Calculated properties

Task: estimate the PBEsol result for NaLaLiInCl6 (R3).
Answer: direction-averaged hole mass mh (harmonic mean) 3.473 mₑ, polycrystalline shear modulus in the Voigt-Reuss-Hill approximation 5.37 GPa, Young's modulus E in the Hill approximation 14.76 GPa, C11 26.33 GPa, C12 17.48 GPa and C13 15.57 GPa